DFT results

Q: What does r2SCAN+rVV10 on rev-vdW-DF2 geometries give for an ordered monolayer of the amine C12H27N (R-NH2 → RNH2*, R = dodecyl) on Re(0001) (clean surface) (4.36 molecules per nm², 2 per cell) (remark: not checked against measurements)?
A: The reaction energy per molecule (from the uncoated surface and the gas, negative if favourable) is -2.04 eV and the work function of the uncoated surface is 5.17 eV.

Q: What does RPBE//r2SCAN+rVV10 give for the reaction BH2* + H* → BH* + H2(g) (elimination from an adsorbed fragment; the group's H leaves with the other site's H) at two neighbouring atoms of a step's edge (Si-BH2 and Si-H) on otherwise H-covered Si(001)-2×1 with unrebonded SB steps (4.73 nm² cell) (remark: not checked against measurements; a spin crossing wasn't calculated)?
A: The activation barrier is 2.45 eV.

Task: estimate the HSE06 result for a Ga substitutional on In adjacent to an In vacancy in bixbyite indium oxide [Ia-3] (on the In site with 6 O neighbours at a mean 2.19 Å and the In site with 6 O neighbours at a mean 2.19 Å, net spin 1 μB at charge 0 and 0 μB at charge -1).
Answer: transition level above valence band (0/-1) 2.21 eV and transition level below conduction band (0/-1) 0.40 eV

Task: estimate the LAK on r2SCAN geometries result for an O atom (bonded to 3 Ga at 1.89 to 1.97 Å) in amorphous Ga2O3 (a-Ga2O3) (defect-free, quenched sample 6) (remark: such values missed their lab check; a learned potential made the glass).
Answer: quadrupole coupling C_Q of ¹⁷O 4.31 MHz

Q: What does r2SCAN give for interstitial O near the interface of SiO2 on the polar faces of 4H-SiC (4.9 Å into the 4H-SiC from interface 2, the C face, (000-1), of 4H-SiC against SiO2, bonded to 1 C + 2 Si at charge +2, bonded to 3 Si at charge -2, Fermi level at the VBM of 4H-SiC, against O2 molecules) (remark: one site in one model; not checked against measurements)?
A: The formation energy (charge +2) is 1.29 eV, the formation energy (charge +1) is 0.85 eV, the formation energy (charge 0) is 0.66 eV, the formation energy (charge -1) is 3.58 eV and the formation energy (charge -2) is 5.35 eV.

Q: What does HSE06-D3(BJ)//r2SCAN+rVV10 give for the reaction Hf(Me2amd)* + H(Me2amd)(g) → Hf(Me2amd)2* + H* (on O) (Me2amd = N,N'-dimethylacetamidinate) at a top Hf atom (originally bonded to 6 O) on clean monoclinic HfO2(-111) surface (1.31 nm² cell) (remark: not checked against measurements; a state may be metastable)?
A: The reaction energy of the ligand's uptake is -0.96 eV.

Task: estimate the PBEsol result for polar Pca2₁ Hf0.75Zr0.25O2 containing Y on 12.5% of cation sites together with compensating O-site vacancies on 3.12% of O sites (stress-free, one quasi-random Hf21Zr7Y4O62 cell).
Answer: lattice constant a 5.244 Å, lattice constant b 5.063 Å and lattice constant c 5.111 Å

Task: estimate the PBEsol on HSE06 geometries result for interstitial H (charge +1; 3.3 Å into the amorphous SiO2 from the interface; nearest its centre are H at 0.0 Å, O at 1.0 Å and Si at 2.3 Å) in a stack of amorphous Al2O3 film on amorphous SiO2 (remark: atoms' shifts narrowly missed their lab check; one small model of the interface).
Answer: initial-state O 1s binding-energy shift caused by the defect (one atom 1.0 Å from the defect's centre) 3.90 eV, initial-state Si 2p binding-energy shift caused by the defect (one atom 2.3 Å from the defect's centre, the lower in value of 2 sorts there) 1.70 eV, initial-state Si 2p binding-energy shift caused by the defect (one atom 2.3 Å from the defect's centre, the higher in value of 2 sorts there) 1.76 eV, initial-state O 1s binding-energy shift caused by the defect (one atom 2.3 Å from the defect's centre) 1.42 eV, initial-state O 1s binding-energy shift caused by the defect (one atom 2.5 Å from the defect's centre) 1.23 eV and initial-state O 1s binding-energy shift caused by the defect (one atom 3.1 Å from the defect's centre) 1.23 eV

Q: What does r2SCAN ΔSCF on r2SCAN+rVV10 geometries give for an O atom (bonded to H and C, and to Al of the surface) of intact adsorbed MeOH on pristine surface of amorphous Al2O3 (coverage 0.90 per nm²) (remark: not checked against measurements; one small patch, and a learned potential made the glass; at best metastable, as a reacted form is lower)?
A: The core-level O 1s binding-energy shift (relative to O bonded to H and C in gaseous MeOH) is 1.94 eV, the initial-state part of the O 1s shift (relative to O bonded to H and C in gaseous MeOH) is 3.45 eV and the final-state (screening) part of the O 1s shift (relative to O bonded to H and C in gaseous MeOH) is -1.51 eV.

Task: estimate the r2SCAN+rVV10 result for a zero-bias MIM junction of FE Hf0.5Zr0.5O2(001) (Pca2_1) with Mo(110) on both sides (8 cation planes thick, ordered alloy, bcc Mo strained to fit the film, abrupt single-domain model, polarization counted from cubic fluorite, polarized from bottom to top, with one added H atom between cation planes 4 and 5 from the bottom, one per 79 Å², neutral cell) (remark: not checked against measurements; includes a change in the film far from the defect).
Answer: formation energy of the added H (relative to H2 at 0 K, uncorrected) 1.25 eV

Q: What does PBEsol give for Cu6 cluster adsorbed on the clean (001) surface of monoclinic WO3 (lowest form found, unreacted with the surface) (remark: the same calculation in r2SCAN+rVV10 missed its lab check)?
A: The binding energy per atom against isolated adatoms (positive if bound) is -0.36 eV, the energy to detach one atom as an isolated adatom is 0.16 eV, the energy per atom relative to the bulk metal is 0.90 eV, the binding energy per atom against free atoms (positive if bound) is 3.17 eV, the energy to split into adsorbed clusters of 4 and 2 atoms is 0.29 eV and the energy to split into adsorbed clusters of 3 and 3 atoms is 0.45 eV.

Q: What does HSE06 + one-dimensional multiphonon theory give for a Mn substitutional on Ga adjacent to a H interstitial in hexagonal gallium nitride (net spin 4 μB at charge +1 and 5 μB at charge 0) (remark: other routes probably dominate; such values missed their lab check badly, and real capture can be far faster)?
A: The direct multiphonon capture cross-section at 300 K (electron capture at charge +1) is 9.6e-20 cm², the direct multiphonon capture cross-section at 150 K (electron capture at charge +1) is 3.1e-20 cm², the direct multiphonon capture cross-section at 450 K (electron capture at charge +1) is 4.4e-19 cm², the direct multiphonon capture coefficient at 300 K (electron capture at charge +1) is 2.5e-12 cm³/s and the activation energy of the capture cross-section near 300 K (electron capture at charge +1) is 0.08 eV.

Task: estimate the r2SCAN+rVV10 result for single Sr atom on free-standing monolayer 1H-MoS2 with one S of the top layer substituted by O (remark: not checked against measurements; assumes that the spin changes freely).
Answer: barrier to pass through the sheet from where it lands (from above) 8.17 eV and barrier to pass through the sheet from where it lands (from below) 7.14 eV

Task: estimate the r2SCAN ΔSCF on r2SCAN+rVV10 geometries result for a C atom (in C12H31GaN3; bonded to 3 H and C; C-C 1.53 Å; one of 5 alike) of reacted Ga(NEt2)3 (turned into C12H31GaN3 (with H from the slab, on O)) on α-cristobalite SiO2(101) with 4.9 single silanols per nm² (coverage 0.61 per nm²) (remark: its lab check passed, but had no case like this; other products may be lower).
Answer: core-level C 1s binding energy (from the vacuum level of the adsorbate-free surface, calibrated to one measured line) 290.35 eV

Task: estimate the HSE06 result for Sn on Hf's site next to Sn on Hf's site in monoclinic HfO2 [P21/c] (charge +1, spin 1/2, about C1 symmetry, nucleus: Hf with 7 O at 2.04 to 2.24 Å, 2.24 Å from the atom with the most spin).
Answer: net spin on the atom (in its Voronoi cell) -0.013 electrons, net p spin on the atom (in its PAW sphere) -0.001 electrons and net d spin on the atom (in its PAW sphere) -0.012 electrons

Task: estimate the r2SCAN+rVV10 result for the reaction Hf-N + H2 → Hf-H + H-N of one molecule with one Hf-N bond in non-crystalline Hf2Si2O5N2 (at one 2.22 Å bond picked as typical, with the attacked Hf bonded to 3 O and 4 N, and the leaving N to 4 Hf at angles of 94°, 112° and 113° to the bond, in the product) (remark: a learned potential made the glass; other bonds change too; the attacked bond doesn't fully break).
Answer: distance from the attacked Hf to the leaving N 2.43 Å, distance from the attacked Hf to the molecule's attacking H 2.11 Å, distance from the molecule's attacking H to the transferred H 3.15 Å and distance from the leaving N to the transferred H 1.06 Å